Simulation summary

At the DFT (r2SCAN) level, CaPt4Sr2Zn3 in P-4m2, no. 115 shows a volume of 20.9 Å³ per atom.
At the r2SCAN+rVV10 level, ClRhSe in P3m1, no. 156 shows a volume of 20.6 Å³ per atom.
At the r2SCAN+rVV10 level, Ba4CuIr2Zn in P-6m2, no. 187 shows a volume of 35.2 Å³ per atom.
At the DFT (r2SCAN) level, GaO6RhTa in P42nm, no. 102 shows a volume of 10.7 Å³ per atom.
According to DFT (r2SCAN), Sr3AuSn3 in C2/m has a volume of 31.2 Å³ per atom.
According to DFT (r2SCAN), Ge4Ni4Sc3 in Immm, no. 71 has a volume of 14.9 Å³ per atom.
At the DFT (r2SCAN) level, C2FeLa in P41, no. 76 shows a volume of 14.0 Å³ per atom.
According to r2SCAN+rVV10, Ag2S4TaTl in Ama2, no. 40 has a volume of 26.6 Å³ per atom.
At the DFT (r2SCAN) level, Au4Pd3Zn4 in Immm, no. 71 shows a volume of 15.3 Å³ per atom.
According to r2SCAN+rVV10, GeSe4Y6 in Cmcm, no. 63 has a volume of 24.6 Å³ per atom.
At the DFT (r2SCAN) level, Cs2Rb3PuO6 in C2/m shows a volume of 22.0 Å³ per atom.
At the DFT (r2SCAN) level, GaRu3Y3 in Cmcm, no. 63 shows a volume of 20.6 Å³ per atom.